Simulation summary

[r²SCAN+rVV10] triclinic F₇PbSb (No. 2), under 1 GPa pressure: maximum distance from Sb to its first-shell neighbors = 1.901 Å, ΔV/V = -2.326 %
[vdW-DF] monoclinic C₁₂H₈AgN₅S₃ (No. 5): theoretical energy gap = 0.00 eV